crystal	case	functional	remark	log₁₀ rate constant (s⁻¹) at 200 °C	log₁₀ rate constant (s⁻¹) at 300 °C	log₁₀ rate constant (s⁻¹) at 400 °C
H penetration into Rh(100)	10.4 H atoms per nm² adsorbed (6 per cell), weakest-bound atom only, from its best site no deeper than 2.15 Å to the best site in the 2.15–4.3 Å depth range, remaining H left on the surface, over-the-barrier only	r2SCAN+rVV10 + harmonic transition-state theory on rescaled rev-vdW-DF2 geometries and vibrations	not checked against measurements; the saddle leads to a state with another adatom moved	8.3	9.1	9.6
outward diffusion of O at the Ru(0001) surface	the most weakly bound atom of an adsorbed layer of 15.7 O atoms/nm² (9 per cell), with the others left on the surface, from its most stable site up to 2.15 Å deep to that on the surface	RPBE + harmonic transition-state theory on rescaled rev-vdW-DF2 geometries and vibrations	not checked against measurements	-12.1	-7.7	-4.6